Calculated properties

When a substrate-free Hf$_{0.5}$Zr$_{0.5}$O$_{2}$ film 8 cation layers thick, cut parallel to the (011) plane of the monoclinic P21/c crystal (hafnium and zirconium occupying alternate planes, 3 NH$_{3}$ added to each face of the 38 Å² cell) is calculated with LDA on r2SCAN+rVV10 geometries (remark: not checked against measurements), the surface energy σ (mean of both faces, relative to the crystal and free NH3 at 0 K) is -0.01 J m-2, the energy with respect to the bulk monoclinic (P21/c) phase and isolated NH$_{3}$ at 0 K is -3.7 meV per cation and the reaction energy per NH$_{3}$ taken up by the bare film (negative if exothermic) is -1.384 eV.